crystal & symmetry & functional & result \\
\hline
Ca3SiO & Pm-3m & r2SCAN meta-GGA & shear modulus of elasticity 56 GPa; E 131 GPa \\
NaHTe & P21/m & r2SCAN meta-GGA & atomic volume 24.1 Å^3/atom \\
RbZn4SbAs2 & R-3m & HSE06 hybrid DFT & computed band-gap energy 0.42 eV \\
monoclinic tantalum nickel germanide (Ta$_{5}$Ni$_{2}$Ge$_{3}$) & P2$_{1}$/m, #11 & r2SCAN meta-GGA & enthalpy of formation -0.35 eV atom⁻¹ \\